Calculated properties

Sr5SnO6, two-dimensional structure; DFT (PBE) (remark: doubtful); ionisation energy 1.71 eV
Pb2TiZrO6 (P4/mmm); SevenNet-l3i5 (machine-learned potential); GH 78.18 GPa; Young's modulus E in the Hill approximation 202.2 GPa; elastic constant C11 268.9 GPa; elastic constant C12 126.0 GPa; elastic constant C13 99.25 GPa; elastic constant C33 279.1 GPa [expt.: PbZr0.5Ti0.5O3 (alloy): shear modulus = 30 GPa (ceramic, sample possibly porous)]